Simulation summary

[optB88-vdW//r2SCAN+rVV10] Cu2O(100) with 5.6 bridging OH per nm² (a model of copper's native oxide), reaction O-H* + Ru(dmpd)2 → O-Ru(dmpd)* + Hdmpd (Ru(dmpd)2 = bis(2,4-dimethylpentadienyl)ruthenium), 1.43 nm² cell (remark: not checked against measurements): reaction energy (from the separated reactants to the adsorbed products) = -0.52 eV, reaction energy (from the separated reactants to the separated products) = 0.52 eV, desorption energy of the gaseous product = 1.04 eV
[r2SCAN on HSE06 geometries] B4 ZnO, vacancy–copper defect pair (V_Zn–Cu_Zn), charge 0, spin 3/2, about C1 symmetry, nucleus: Cu with 4 O at 1.82 to 1.94 Å, part of the defect and with the most spin (remark: transition-metal guests' couplings missed their lab check; another electronic state than HSE06's; sensitive to the k-mesh; much of the isotropic part may be the PAW potential's error; rough, as it's sensitive to the k-mesh; the orbital term is left out, and may be large): isotropic ⁶³Cu hyperfine coupling a = -125 MHz
[PBE0-D3(BJ)//ωB97X-D3(BJ)] reactant complex of the gas-phase reaction Hf(CH3)2Cp2 + Si(OH)2(OSiH3)2 → Hf(OSi(OH)(OSiH3)2)(CH3)Cp2 + CH4, singlet; second reactant: a molecular model of a geminal silanol; surface modeled: silica (remark: not checked against measurements): enthalpy at 298 K relative to the separated reactants = -31.9 kJ/mol
[rev-vdW-DF2] Ge(100)-(2×1), with one OH and one H on each dimer, and every OH on the same side of the row, band of the umbrella of CH3 bonded to Si (3 modes per cell) at the reacting site after the step O-H* + SiMe3(NMe2) → O-SiMe3* + HNMe2, 1.3 nm² cell (remark: not checked against measurements; the product may have lower forms): infrared intensity (per cell, field normal to the surface) = 16 km/mol
[RPBE//rev-vdW-DF2] Cp/Si-terminated Mo5Si3(110), 1.01 nm² cell (remark: not checked against measurements): mean formation energy per adsorbate (1.0 per nm², against CH4(g) and H2(g)) = 6.73 eV, mean formation energy per adsorbate (2.0 per nm², against CH4(g) and H2(g)) = 6.80 eV, mean formation energy per adsorbate (3.0 per nm², against CH4(g) and H2(g)) = 6.99 eV, mean formation energy per adsorbate (4.0 per nm², against CH4(g) and H2(g)) = 7.16 eV, mean formation energy per adsorbate (5.0 per nm², against CH4(g) and H2(g)) = 7.49 eV
[RPBE on r2SCAN geometries] the I2 stacking fault on (0001) in a random hcp Ti0.5Zr0.5 alloy, without segregation (remark: the same calculation in r2SCAN missed its lab check): fault energy = 217 mJ/m²
[transition-state theory on HSE06-D3(BJ)//r2SCAN+rVV10] amorphous Si3N4 with 4.3 NH2 and 4.3 NH per nm², RuO4 adsorbed, 1.16 nm² cell, gas at 10 Pa (remark: not checked against measurements; an electron probably moves on adsorption; its electronic state is in doubt; one patch of a glass that a learned potential made; the slab has a lower form): log10 of the equilibrium fractional coverage by the intact molecule, ignoring reactions (250 °C) = -7.1
[transition-state theory on HSE06-D3(BJ)//r2SCAN+rVV10] amorphous HfO2 with 6.7 OH per nm², reaction [C2H5O]* + Ru(EtCp)2 → EtCp* + [C2H5O]Ru(EtCp) (Ru(EtCp)2 = bis(ethylcyclopentadienyl)ruthenium) at a full inhibitor layer of ethanol (bound by EtOH + OH* → C2H5O* + H2O; 5.9 per nm²), less one molecule per cell,, 1.19 nm² cell, gas at 10 Pa (remark: not checked against measurements; from a constrained structure, not a true saddle; one patch of a glass that a learned potential made; the final products' energy is unknown; with estimated vibrations): log10 of the net rate per site in s⁻¹, ignoring competing reactions (150 °C) = -59.2, log10 of the net rate per site in s⁻¹, ignoring competing reactions (250 °C) = -48.3, log10 of the net rate per site in s⁻¹, ignoring competing reactions (350 °C) = -40.8
[r2SCAN+rVV10] clean, stepped (001) surface of silicon (2×1, SB steps, rebonded edge), reaction SiH4(g) → SiH3* + H* (dissociative adsorption) at two neighbouring rebonded atoms at a step's foot (bare Si and bare Si), 4.73 nm² cell (remark: this method missed its lab check on barriers; a structure isn't fully relaxed; the steps were kept buckled, though a level form with spins is lower in some methods): reverse barrier = 2.15 eV
[RPBE on rescaled r2SCAN geometries] Al1 Ru1 (space group Pm-3m), freestanding 0.78 nm (111) film, 9 atomic layers, both faces Al-terminated, with 6.5 H atoms/nm² adsorbed in an ordered layer on the top face (remark: this method missed its lab check on elements' work functions): work function (mean of the top and bottom faces) = 4.53 eV
[HISS] an O vacancy with added 2 F near the interface of amorphous Al2O3 on amorphous In3GaZn2O8, 2.6 Å into the amorphous In3GaZn2O8 from interface 1 (remark: one site in one model; the defect moves or rebonds away from this site; a lower structure may be missing; not checked against measurements): binding energy (positive if bound) relative to 2 free F atoms (Fermi level at the VBM of amorphous In3GaZn2O8) = 3.97 eV, binding energy (positive if bound) relative to 2 free F atoms (Fermi level at mid-gap of amorphous In3GaZn2O8) = 7.15 eV
[binary-encounter-Bethe (BEB) theory on Hartree-Fock orbitals with an ωB97M-V threshold] gaseous Co(CO)2(NO)(CNMe), name: dicarbonyl(methyl isocyanide)(nitrosyl)cobalt (remark: not checked against measurements; its ionization threshold is unsure; Hartree-Fock's electronic state may differ from DFT's; spin-contaminated): peak total electron-impact ionization cross section = 15.7 Å², electron energy at the peak of the ionization cross section = 100 eV
[r2SCAN+rVV10//rev-vdW-DF2] hydrogenation of hfac* by HCOOH* to hfacH* and HCOO* on Ir(211), Hhfac: hexafluoroacetylacetone (enol), hfac: hexafluoroacetylacetonate (remark: not checked against measurements): reaction energy (each species adsorbed separately) = -0.95 eV
[ωB97M-V/SMD//B3LYP-D4] the intermediate in the aqueous cleavage of the Si-O bond of Si(OSiH3)(CH3)2-OSiH3 (a cluster model of a low-k organosilicate) by HF, 3 further explicit waters, etchant at 1 mol/L, associative path; at this point: adduct: Si-O Wiberg bond order (bond to the leaving group) = 0.65, intrinsic atomic orbital charge on the central Si = 1.69 e, intrinsic atomic orbital charge on the leaving O = -0.98 e, Si-F Wiberg bond order (new bond) = 0.43
[r2SCAN+rVV10] bare Ru(0001), reaction Ru(chd)(CO)3 → Ru(chd)(CO)2* + CO* (Ru(chd)(CO)3 = tricarbonyl(1,3-cyclohexadiene)ruthenium) at a full inhibitor layer of butanal (bound by butanal → C4H7O* + ½ H2; 3.8 per nm²), 1.57 nm² cell (remark: an unconfirmed saddle): reacting Ru-C distance at the transition state (shorter of two) = 2.00 Å, reacting Ru-C distance at the transition state (longer of two) = 2.56 Å
[LAK on r2SCAN geometries] amorphous gallium zinc oxide with an atomic Ga:Zn ratio of 5:1, Ga atom (neighbours O at 1.82, 1.90, 1.91 and 1.92 Å; nearest metal Ga at 3.04 Å; 1.59 Å from the defect) at an O vacancy (charge +1; the missing O was bonded to 3 Ga; nearest metals Ga at 1.6 Å, Ga at 2.0 Å, Ga at 2.1 Å, Zn at 3.1 Å and Ga at 3.1 Å) (remark: a learned potential made the glass; this form is never the stable one in HSE06): net s spin on the atom (in its PAW sphere) = 0.005 electrons, net p spin on the atom (in its PAW sphere) = 0.006 electrons, net d spin on the atom (in its PAW sphere) = 0.007 electrons
[ωB97M-V//ωB97X-D3(BJ)] gaseous SiH2ClBr, name: bromochlorosilane: vertical ionization energy = 11.01 eV, adiabatic ionization energy = 10.66 eV
[RPBE ΔSCF on r2SCAN+rVV10 geometries] adsorbate-free Cu (111) facet, C atom (bonded to 4 C) of intact adsorbed tBuCOOH, coverage 1.14 per nm² (remark: not checked against measurements; the hole is probably overscreened in this small cell; a charge-transfer final state, so the main line may lie higher): core-level C 1s binding-energy shift (relative to C bonded to 4 C in gaseous tBuCOOH, after adding the adsorbate-free surface's work function) = -0.58 eV
[DFT-r2SCAN] V_O in a TiN(001)/a-Ta2O5/TiN(001) stack, 2.1 Å from the electrode's outer plane at interface 2, at a site bonded to 2 Ta + 1 Ti, 8.6×10¹³ per cm² (remark: one site in one model; the oxide holds a little charge at the Fermi level; only its sign was checked against measurements): shift of the electron barrier (positive if the effective work function rises) = -0.05 eV
[RPBE on rescaled r2SCAN geometries] N1 Zr1 (space group Fm-3m), freestanding 0.4 nm (111) film, 3 atomic layers, both faces Zr-terminated: largest atomic magnetic moment = 0.21 μB, lowest atomic magnetic moment (negative if opposed to the largest) = -0.01 μB, net sum of the atomic magnetic moments (per 3-atom cell) = 0.41 μB
[r2SCAN+rVV10] monoclinic P21/c phase of HfO2 with 12.5% substitutional V on the cation sublattice, compensated by vacancies on 3.12% of the same sublattice, stress-free, one quasi-random Hf27V4O64 cell (remark: not checked against measurements): energy relative to the polar Pca21 phase = -51.0 meV per formula unit
[r2SCAN+rVV10] clean Si0.5Ge0.5(001)-2×1, band of the umbrella of SiH3 bonded to Si (one mode per cell) at the reacting site after the step SiH4(g) → SiH3* + H* (at the two atoms of one dimer (bare Si and bare Si)), 2.5 nm² cell (remark: not checked against measurements; this method's intensities are noisy on Si and Ge, and weak ones by twofold or more; the product may have lower forms): infrared intensity (per cell, field normal to the surface) = 120 km/mol
[ωB97M-V//ωB97X-D3(BJ)] gas-phase dissociation SnCl4(thf)⁻ (in loosely held pieces) → SnCl3(thf)⁻ (as loosely held pieces) + Cl, thf: tetrahydrofuran (remark: not checked against measurements): dissociation energy at 0 K = 1.85 eV
[rev-vdW-DF2] tBuCOOH adsorbed on bare θ-TaN(0001), ending in Ta, coverage 1.12 per nm², intact (remark: the surface is metastable, as it has a lower form; at best metastable, as a reacted form is lower in r2SCAN+rVV10): shortest bond from adsorbate C to surface Ta = 2.21 Å
[DFT-PBEsol] Al1 Co1 (space group Pm-3m), unsupported nanowire of diameter 1.26 nm with its axis along [111], made, 54 atoms per repeat, as Al27Co27: mean change in bond length on relaxing from the ideal cut = -0.6 %, largest distance between nuclei across the wire = 11.4 Å
[r2SCAN-D4//ωB97X-D3(BJ)] dissociative ionization of gas-phase WSF by electron impact to give WF⁺ + S + 2e⁻ (remark: not checked against measurements): thermochemical threshold energy at 0 K = 13.88 eV
[scalar-relativistic Hartree-Fock] an isolated pair of neutral Rh and Ag atoms, lowest electronic state found, relative to the separate atoms (remark: not checked against measurements): interaction energy (2.4 Å apart) = 0.081 eV
[ωB97M-V//ωB97X-D3(BJ)] gas-phase EI fragmentation of Co(allyl) giving [allyl]⁺ + Co + 2e⁻ (remark: not checked against measurements): thermochemical threshold energy at 0 K = 9.97 eV
[rev-vdW-DF2] Ni(CH3CH(CH3)NC(CH3)NC(CH3)CH3)(iPr-amd) adsorbed on Al/Ni-terminated NiAl(110), iPr-amd: N,N'-diisopropylacetamidinate (remark: some starts fell apart, so it may be short-lived): Ni-N bond length within the adsorbate = 1.93 Å, longest C-N bond length within the adsorbate = 1.53 Å
[rev-vdW-DF2 with HSE06 band edges] Pb2ZrTiO6 (space group R3m), vanadium (V, which isn't a vacancy) on Zr's site, with the pure elements as reservoirs (remark: not checked against measurements): formation energy with Fermi level in mid gap = 2.64 eV, most stable charge with Fermi level in mid gap = 1 e
[PBE0-D3(BJ)] gaseous AlCl3(PMe3): Al-Cl distance (centre to ligand) = 2.121 Å, Al-P distance (centre to ligand) = 2.398 Å, intrinsic atomic orbital charge on the central Al = 0.81 e, Bader charge on the central Al = 2.40 e
[RPBE//rev-vdW-DF2] H loss from adsorbed MoO(NH2)(OH) to give MoO2(NH2)* and H* on β-Mo2N(001) with Mo/N termination (remark: this method puts whole depositions too far uphill): reaction energy (each species adsorbed separately) = -0.63 eV